DFT results

HfZrO4 (P-1), S on O's site, an ordered alloy, on the 2i site with 1 Hf + 2 Zr + 1 O neighbours at a mean 2.20 Å
functional: G₀W₀@r²SCAN + r²SCAN relaxation energies
remark: an unsure finite-size correction; the host's gap may be too narrow; not converged with the cell's size; not checked against measurements
E(+6/+4) - E_VBM: 1.09 eV
E(+4/+2) - E_VBM: 1.47 eV

isolated neutral Li–Kr atom pair, lowest-energy electronic state found
functional: scalar-relativistic r²SCAN
highest occupied molecular orbital energy at a separation of 2.4 Å: -2.75 eV
highest occupied molecular orbital energy at a separation of 2.6 Å: -2.83 eV
highest occupied molecular orbital energy at a separation of 2.8 Å: -2.91 eV
highest occupied molecular orbital energy at a separation of 3 Å: -2.99 eV
highest occupied molecular orbital energy at a separation of 3.25 Å: -3.08 eV

InP (F-43m), Shockley partial of 30° character, Burgers vector 1/6⟨112⟩, line along ⟨110⟩, glide plane (111), core structure: glide set, unreconstructed, dipole array with cores 20 Å apart
functional: r²SCAN
remark: not checked against measurements; the cell has little or no gap, so it may not be converged
smallest bond angle in the phosphorus-core dislocation structure: 75 deg
upper limit of the bond-angle range at the P core: 145 deg

ZrAs2 (Pnma), relaxed using the r2SCAN functional, b the shortest axis and c the longest
functional: LAK
G/A (ballistic) across (001): 0.0594 ×10¹⁵ S/m²
G/A (ballistic) across (100): 0.134 ×10¹⁵ S/m²
G/A (ballistic) across (010): 0.104 ×10¹⁵ S/m²
G/A (ballistic) across (110): 0.117 ×10¹⁵ S/m²
G/A (ballistic) across (101): 0.116 ×10¹⁵ S/m²
G/A (ballistic) across (011): 0.101 ×10¹⁵ S/m²

short-circuited SrMoO3/PbTiO3/SrMoO3 (001) capacitor with a tetragonal P4mm film and SrO-terminated electrodes, 17 cation planes thick, ending in TiO2, cubic perovskite SrMoO3 strained to fit the film, abrupt single-domain model, planes counted from the interface that the polarization points away from
functional: r²SCAN+rVV10
remark: not checked against measurements
out-of-plane polar shift between the cation and anion sublattices at cation layer 13: 0.22 Å
out-of-plane polar shift between the cation and anion sublattices at cation layer 14: 0.24 Å
out-of-plane polar shift between the cation and anion sublattices at cation layer 15: 0.16 Å
out-of-plane polar shift between the cation and anion sublattices at cation layer 16: 0.16 Å
out-of-plane polar shift between the cation and anion sublattices at cation layer 17: 0.06 Å

gas-phase dissociation LaH(vinyl)2 → La(vinyl)2 + H
functional: r²SCAN-D4//ωB97X-D3(BJ)
remark: not checked against measurements
bond dissociation energy D_0: 2.85 eV

180° domain wall on (010) in ferroelectric orthorhombic Pca2_1 HfO2 with N substituted for O at the wall, unflipped tetragonal distortion, zero polar-layer shift across the wall, q = -1, defect at x = 0.25, y = 0.75, z = 0.25 of the nonpolar parent cell, 3-fold O site, areal density 1/(53 Å²) on the wall, wall migration with oxygen remaining in the same tetrahedral hole
functional: LDA on r²SCAN+rVV10 geometries
remark: not checked against measurements; uncorrected for its images' field, which can attract the wall
overall activation energy for the domain wall to cross the defect, easier direction: 0.456 eV
overall DW propagation barrier across the defect site (harder direction): 0.456 eV

second transition state in the aqueous cleavage of the Si-N bond of Si(OH)2-NH in the ring Si(OH)2NH(SiH2NH)2 (a cluster model of silicon nitride) by F⁻, 3 further explicit waters, etchant at 1 mol/L, associative path; at this point: H transfer
functional: B3LYP-D4/C-PCM
Si–N distance to the leaving group: 1.929 Å
modulus of the imaginary frequency ω_i: 1031 cm-1

CuNb4Si (P4/mcc), r2SCAN-relaxed structure
functional: GGA-PBEsol
⟨v_F⟩: 2.69 ×10⁵ m/s

a-In–Ga–Zn–O with cation ratio In:Ga:Zn = 2:1:3, O atom (neighbours Zn at 2.10 Å (which has 5 O), In at 2.20 Å (5 O), In at 2.27 Å (5 O), In at 2.33 Å (6 O); 2.66 Å from the defect) at an O vacancy (charge +2; the missing O was bonded to 2 In and 2 Zn; nearest metals Zn at 2.5 Å, Zn at 2.5 Å, In at 2.5 Å, In at 3.0 Å and Zn at 3.1 Å)
functional: LAK ΔSCF on r²SCAN geometries
remark: not checked against measurements; a learned potential made the glass; without the cell's charged background, about 0.2 eV higher per unit of positive charge
O 1s core-level binding energy shift relative to the O average in the defect-free film: 0.02 eV

bond scission of adsorbed Ta(CO)4 that gives Ta(CO)3* and CO* on the Si-terminated (10-12) surface of TaSi2
functional: harmonic transition-state theory on optB88-vdW//rev-vdW-DF2
remark: the same calculation in rev-vdW-DF2 missed its lab check on barriers; the barrier may be too low, as DFT didn't follow the whole path
log₁₀(k_−1/s⁻¹), reverse step, per site with θ = 1 for each reacting adsorbate, T = 300 °C: 4.9

Si2Cl6 on a (2×1)-O overlayer at threefold hollows on W(110), θ_O = 1/2 ML, adsorbed as the whole molecule, 0.88 per square nanometre
functional: r²SCAN+rVV10
remark: at best metastable, as a reacted form is lower in r2SCAN+rVV10
sum of the net atomic Bader charges over the adsorbate: -0.02 e
adsorbate-induced work-function shift, Δφ: -0.28 eV

the reaction Al(CH3CH(CH2)CH3)Cl* → AlCl* + CH3CH(CH2)CH3* on Al/Ni-terminated NiAl(110)
functional: harmonic transition-state theory on rev-vdW-DF2
remark: this method missed its lab check on barriers
lg(k_fwd/s⁻¹) at 200 °C: 4.9
lg(k_fwd/s⁻¹) at 300 °C: 6.2
lg(k_fwd/s⁻¹) at 400 °C: 7.1
log₁₀(k_−1/s⁻¹), reverse step, per site with θ = 1 for each reacting adsorbate, T = 300 °C: 11.2

cubic Y2O3 (Ia-3), B(i) migration, path: the lowest for long-range travel, charge +3
functional: GGA-PBEsol
remark: a rival form or path lies close; not checked against measurements
migration volume (positive if pressure raises the barrier): -3.4 Å^3
lowest slope of migration energy vs. tensile biaxial strain in the (001) plane among hop orientations: -64 meV/%
dE_m/dε for in-plane biaxial strain, (001) plane (ε > 0 in tension, max. over orientations): 84 meV/%
min. dE_m/dε over orientations (uniaxial stress ∥ [110], tensile ε > 0): -38 meV/%
max. dE_m/dε over orientations (uniaxial stress ∥ [110], tensile ε > 0): 89 meV/%

a-In–Ga–Zn–O with cation ratio In:Ga:Zn = 3:1:2, O atom (bonded to 2 In, 1 Ga and 1 Zn at 1.81 to 2.32 Å), quenched structure 7, no defects
functional: LAK on r²SCAN geometries
remark: such values missed their lab check; a learned potential made the glass
¹⁷O quadrupole coupling C_Q (eQV_zz/h): -3.16 MHz

TiSi(111) slab (Pnma), outer planes as cut: Ti/Si/Ti/Ti at depths of 0.0/0.1/0.4/0.7 Å, axes: 6.5 × 3.6 × 5.0 Å
functional: rev-vdW-DF2
remark: not checked against measurements
specific surface energy (at mid-range chemical potentials): 2.48 J/m^2
specific surface energy (Si-poor limit): 2.40 J/m^2
specific surface energy (Si-rich limit): 2.56 J/m^2

aqueous conversion of [In(C2H2O2S)(H2O)4]⁺ (distorted octahedral, singlet, ligand bound by 1 carboxyl O and 1 thiol S) to [In(C2H2O2S)(H2O)5]⁺ (pentagonal bipyramidal, singlet, ligand bound by 1 carboxyl O and 1 thiol S), balanced by liquid water; ligand, in any protonation state: thioglycolate
functional: ωB97M-V/SMD//B3LYP-D4 with no outer waters
remark: not checked against measurements
standard Gibbs energy change at 25 °C: 20.5 kJ/mol

interstitial O in amorphous In-Ga-Zn oxide (In:Ga:Zn = 5:1:3), at a site where it rests at charge 0 as a peroxide ion, with O bonded to Zn at 2.02 Å, Zn at 2.10 Å, In at 2.23 Å, and O bonded to Zn at 2.00 Å, In at 2.31 Å, Fermi level at the conduction band minimum, against ½O2
functional: DD-PBE0
remark: a learned potential made the glass; not checked against measurements, and a related check on crystals missed; one site in one model
formation energy in charge state 0: 0.68 eV
formation energy in charge state -2: -1.67 eV

SiH2I2* dissociation to SiH2I* + I* at the (321) surface of molybdenum
functional: harmonic transition-state theory on rev-vdW-DF2
remark: this method missed its lab check on barriers; it probably has a faster way to split; no saddle, as the path falls straight to the products; a reactant or product has no intact minimum; further bonds break past the saddle
log₁₀(k_−1/s⁻¹), reverse step, per site with θ = 1 for each reacting adsorbate, T = 300 °C: 12.6

reaction 3 MoCl5(g) + 6 SiH3CH3(g) → Mo3Si(s) + 5 SiCl3CH3(g) + 17/2 H2(g) + CH4(g)
functional: ωB97M-V with measured sublimation enthalpies and rev-vdW-DF2's formation energy of the solid
remark: this method missed its lab check
ΔH_rxn(298 K): -18.33 eV

solid In(C9H15N2)(Me)2 (C9H15N2 has SMILES CC(C)(C)NCc1ccc[n-]1), molecular solid, P21/c, 4 f.u. per primitive cell, assumed isostructural with the aluminum analogue
functional: rev-vdW-DF2
remark: this method missed its lab check on differences between like compounds; the real compound may be bridged, and far less volatile; this functional's sublimation energies depend on the pseudopotentials
static sublimation energy without vibrational contributions: 116.1 kJ/mol
heat of sublimation at 298 K (approximated as static energy − 2RT): 111.2 kJ/mol
energy cost of breaking up the lattice into free molecules without geometry relaxation: 127.1 kJ/mol
molecular relaxation energy (gas-phase minimum minus isolated molecule at its crystal geometry): -11.0 kJ/mol

CCHCHCHC(C)CHC* → CCHC(C)CHCHCC* + H* on Ru(0001) precovered with 3.9 O/nm², supercell area of 1.02 nm²
functional: RPBE//rev-vdW-DF2
remark: the layer rearranges into a higher form than its reference, and a lower one may exist
reverse activation energy relative to the separately adsorbed products: 0.74 eV

bare RuAl(110) surface, Cl atom (bonded to B) of intact adsorbed BCl3, 1.00 nm⁻² coverage
functional: r²SCAN ΔSCF on r²SCAN+rVV10 geometries
remark: its lab check passed, but had no case like this; at best metastable, as a reacted form is lower; a charge-transfer final state, so the main line may lie higher
Cl 2p3/2 binding energy (referenced to the Fermi level, calibrated to one measured line): 200.76 eV

gas-phase reaction H2 → 2 H
functional: a collision-limit estimate on CCSD(T)//PBE0-D3(BJ) with Lindemann falloff
remark: not checked against measurements
log10 of the upper limit to the rate constant in s⁻¹ at 300 °C in 100 Pa of N2: -31.9